{"compound": "o-hafnium dioxide", "space_group": "Pca2_1", "system": "nearest-neighbor Si_Hf–Si_Hf pair, charge +1, spin 1/2, about C1 symmetry, nucleus: Hf with 7 O at 2.09 to 2.26 Å, 3.71 Å from the atom with the most spin", "method": "DD-PBE0 on HSE06 geometries", "remark": "a lower, rearranged state exists; the electron may be partly the host's own; the isotropic part lacks core polarization", "¹⁷⁷Hf Fermi contact hyperfine interaction [MHz]": -4.20, "¹⁷⁷Hf anisotropic hyperfine parameter b (A∥ = a + 2b) [MHz]": 0.23}
{"compound": "hafnium zirconate", "space_group": "Pc", "system": "nearest-neighbor F_O–Y_Hf pair, polar orthorhombic phase, Hf and Zr in alternate (001) planes, charge -1, spin 1/2, on the O site with 1 Hf and 2 Zr at a mean 2.11 Å, about C1 symmetry, nucleus: Hf with 7 O at 2.06 to 2.23 Å, 3.39 Å from the atom with the most spin", "method": "DD-PBE0 on HSE06 geometries", "remark": "hardly checked against measurements for such a metal; this charge is never the stable one; the isotropic part lacks core polarization", "¹⁷⁷Hf Fermi contact hyperfine interaction [MHz]": 27.9, "¹⁷⁷Hf anisotropic hyperfine parameter b (A∥ = a + 2b) [MHz]": -0.86}